r2SCAN gives a film of Mo2C on InGaP2(001) an interface energy of 1.41 J/m².